* Ta6O(11-1) surface [C2/c]: r2SCAN WF 3.91 eV